First-principles data

Compound, Case, Method, Remark, Result
"Mn–Hg pair (neutral atoms, isolated)", "lowest-energy state found, classical scattering from the repulsive branch, as a function of c.m. collision energy", scalar-relativistic PBE0, not checked against measurements, momentum-transfer cross section (at 100 eV) 4.68 Å²; momentum-transfer cross section (at 300 eV) 2.87 Å²; momentum-transfer cross section (at 1000 eV) 1.61 Å²; momentum-transfer cross section (at 3000 eV) 0.889 Å²
periodic (111) heterostructure of alternating SrTiO3 and LaAlO3 perovskite layers, "3 and 1 cation planes in turn, stress-free, space group P1, pseudocubic axes a ≤ b ≤ c, single domain at 0 K and fixed strain", DFT-LDA, "the same calculation in r2SCAN+rVV10 missed its lab check; a very soft mode makes the permittivity uncertain normal to the layers; the cell is polar, so this may be a frozen ferroelectric's response; omits the quantum motion that keeps real SrTiO3 non-polar", mean static permittivity 61.7; static permittivity normal to the layers 64.6; static permittivity along a 57.9; static permittivity along b 70.8; static permittivity along c 56.6